Calculated properties

With GGA-PBEsol, we obtain for KV2Br2Cl4 (#5) a near-Fermi-level density of states (DOS, window half-width ≈ 0.4 eV) of 0.654 states/eV per atom, a spin polarisation of the electronic states near the Fermi level of 100 %, a largest local magnetic moment (spin contribution) of 2.158 Bohr magnetons and a ΔH_mix relative to KV2Cl6 (P-31m) and KV2Br6 (P-31m) of -0.371 meV/atom.
Calculations on the (110) surface of RhPd8 (I4/mmm) (5.8 Å film) with HSE (remark: doubtful) yield a near-Fermi-level density of states (DOS, window half-width ≈ 0.2 eV) of 0.805 states/eV per atom.